DFT results

[DFT-r2SCAN] HfTiMnCo in F-43m: density of states at the Fermi energy = 0.33 per eV per atom
[DFT-r2SCAN] Fe15GaAl4 in P4/mmm: density of states at the Fermi energy = 0.39 per eV per atom
[DFT-r2SCAN] MoRh2Pt4 in C2/m: density of states at the Fermi energy = 0.83 per eV per atom
[DFT-r2SCAN] MgGa in C2/m: density of states at the Fermi energy = 0.32 per eV per atom
[DFT-r2SCAN] YbRhIn4 in Pmma: density of states at the Fermi energy = 0.40 per eV per atom
[DFT-r2SCAN] Fe2NiPt6 in Fmmm: density of states at the Fermi energy = 0.43 per eV per atom
[DFT-r2SCAN] TiFeCuGa in F-43m: density of states at the Fermi energy = 0.57 per eV per atom
[DFT-r2SCAN] YZr2 in Cmcm: density of states at the Fermi energy = 0.87 per eV per atom
[DFT-r2SCAN] Mg5Ag4Zn in P4/mmm: density of states at the Fermi energy = 0.26 per eV per atom
[r2SCAN+rVV10] La5GeBi4 in I4/m: density of states at the Fermi energy = 0.55 per eV per atom
[DFT-r2SCAN] CuInTiSe3 in Cmcm: density of states at the Fermi energy = 0.086 per eV per atom
[DFT-r2SCAN] Sc4Pd2Ga in R-3m: density of states at the Fermi energy = 0.86 per eV per atom
[r2SCAN+rVV10] InSnTe2 in R-3m: density of states at the Fermi energy = 0.43 per eV per atom
[DFT-r2SCAN] In9Ga2Bi in P4/mmm: density of states at the Fermi energy = 0.45 per eV per atom
[DFT-r2SCAN] Y5Os4Ge10 in P4/mbm: density of states at the Fermi energy = 0.53 per eV per atom
[r2SCAN+U+rVV10] CsRb2Cu2Cl6 in C2/m: density of states at the Fermi energy = 0.51 per eV per atom